| formula | space group | system | functional | remark | total magnetic moment per cell [μ_B] | maximum site-projected spin moment [μ_B] |
|---|---|---|---|---|---|---|
| Ca$_{2}$H$_{2}$ClBr | #99 | substitutional S on the Cl site (S$_{\mathrm{Cl}}$), 1 in every 4 substituted | PBE+D3(BJ) | - | 1 | 0.509 |
| manganese metastannate | #161 | substitutional Bi on the Sn site (Bi$_{\mathrm{Sn}}$), 1 in every 8 substituted | PW91 | - | 0.984 | 4.300 |
| ordered HfGe$_{0.5}$Si$_{0.5}$O$_{4}$ | #5 | substitutional Ta on the Hf site (Ta$_{\mathrm{Hf}}$) (site 2 of 2), 1 in every 4 substituted | r2SCAN meta-GGA | - | 1 | 0.749 |
| AlSb | F-43m | neutral Sb vacancy, 32-atom cell | DFT (PBE) | doubtful | 0.331 | 0.014 |
| stannite copper zinc germanium sulfide | - | neutral Zn vacancy (V$_{\mathrm{Zn}}$), 32 atoms per supercell | PW91 | doubtful: the moment doesn't fit the electron count, so bands are partly filled on this k-mesh | 0.840 | 0.050 |
| calcite-type scandium borate | #167 | substitutional Ge on the B site (Ge$_{\mathrm{B}}$), 1 in every 8 substituted | DFT (PBEsol) | - | 0.999 | 0.330 |
| MgBe$_{4}$SSe$_{4}$ | #44 | substitutional P on the S site (P$_{\mathrm{S}}$), 1 in every 5 substituted | r2SCAN meta-GGA | - | 1 | 0.268 |
| Sc4C3 | R-3m | N substituting for C (6-fold site), 16.7% N | WC | doubtful | 0.000 | 0.000 |